DFT results

transition-state theory on rev-vdW-DF2//r²SCAN+rVV10 predicts that the reaction MoCl5 → MoCl4* + Cl* at a full inhibitor layer of octylphosphonic acid (bound by OctPO3H2 → PC8H18O3* + ½ H2; 5.0 per nm²) on TiN(100) (clean surface) (1.78 nm² cell, gas at 10 Pa) (remark: not checked against measurements; a product has no bond to the surface, and might desorb; an unconfirmed saddle; with estimated vibrations) has a log10 of the backward rate constant (s⁻¹) at 400 °C of -0.7.

transition-state theory on r²SCAN+rVV10 predicts that the reaction Ru(EtCp)2 → C14H17Ru* + H* (by C-H scission; Ru(EtCp)2 = bis(ethylcyclopentadienyl)ruthenium) at a full inhibitor layer of butylsilane (bound by SiH3(nBu) → SiC4H11* + ½ H2; 6.1 per nm²), less one molecule per cell, on bare Cu(111) (1.48 nm² cell, gas at 10 Pa) (remark: not checked against measurements; a product has no bond to the surface, and might desorb; an unconfirmed saddle; with estimated vibrations) has a log10 of the backward rate constant (s⁻¹) at 250 °C of 4.9.